{"formula": "Ti", "sg": "P63/mmc", "case": "P on Ti's site at the I2 stacking fault on (0001)", "xc": "r2SCAN", "m_P at the fault-plane nearest site [μ_B]": 0.00}